First-principles data

Compound; Space group; Case; Method; Remark; Formation energy [eV/atom]; experiment
rhombohedral nickel tin sulfide Ni3Sn2S2; R-3m; -; RPBE; -; -0.3; -
TaNb2Ru9; P-3m1; -; SevenNet-0 (machine-learned potential); -; -0.2; -
monoclinic Li2Sb2Se3S; Pm; -; DFT (PBE); -; -0.6; -
monoclinic tantalum vanadium oxide TaVO5; P21/m; -; DFT (PBE); -; -2.5; -
γ-GaSe; -; -; PBE+D4; doubtful: it includes the strain energy of another functional's geometry; -0.5; GaSe (phase not stated): formation enthalpy -145 kJ/mol (single crystal, 298.15 K, combustion and synthesis calorimetry)
monoclinic scandium indium aluminum nitride Sc3InAlN5; Cm; -; DFT (PBEsol); -; -1.4; -
cubic potassium rubidium hafnium chloride KRbHfCl6; F-43m; -; SevenNet-0 (machine-learned potential); -; -2.1; -
LiI; Fm-3m; -; DFT (LDA); doubtful: it includes the strain energy of another functional's geometry; -1.5; formation enthalpy -270.41 kJ/mol (298.15 K)
AuCuSn2; Imm2; -; DFT (PBE); -; -0.1; -
monoclinic indium scandium aluminum oxide In2ScAlO6; Cm; -; PW91; -; -2.3; -
rhombohedral GePbCSn; R3m; -; PW91+SOC; doubtful: it includes the strain energy of another functional's geometry; 0.8; -
Hf2ZrSe6; C2/m; sheet, 1 layer; MACE-MPA-0+D3(BJ) (machine-learned potential); -; -1.3; -
monoclinic Ga6PNAs4; Cm; -; DFT (PBE); -; -0.2; -
tetragonal calcium tungsten oxide CaWO4; I41/a; -; optB86b-vdW; doubtful: it includes the strain energy of another functional's geometry; -2.8; formation enthalpy -1645.2 kJ/mol (scheelite, 298 K)
hexagonal zinc telluride ZnTe; P6422; -; DFT (PBE); doubtful: it includes the strain energy of another functional's geometry; -0.3; ZnTe (F-43m): formation enthalpy -28.1 kcal/mol (298 K)
monoclinic RuNiGeSi; P21; -; SevenNet-l3i5 (machine-learned potential); -; -0.5; -